First-principles data

| compound | space group | system | theory | result |
|---|---|---|---|---|
| orthorhombic lanthanum tantalate | - | +2% uniaxial strain along [010] | rev-vdW-DF2 | energy relative to the unstrained cell 2.314 meV/atom; uniaxial stress, positive in tension 2.508 GPa |
| TiRu2RhAl2 | Cmmm | - | optB86b-vdW | volume 13.7 Å³ per atom |
| FrKF2 (francium potassium fluoride) | No. 166 | -2.4% biaxial strain in the (0001) plane | r2SCAN+SOC | volume 23.1 Å³ per atom |
| LuGa2N3 (lutetium gallium nitride) | No. 44 | - | DFT-PBEsol | static dielectric constant 11.3 |